Q: What does MACE-MPA-0 (machine-learned potential) give for AgAl2Ni3Rh2 in P-4m2 (remark: doubtful: the cell and its end members may not have kept one structure)?
A: The enthalpy of mixing ΔH_mix from the P-4m2 end members Al4Ni3Ag and Rh4Ni3Ag is -240.8 meV per atom.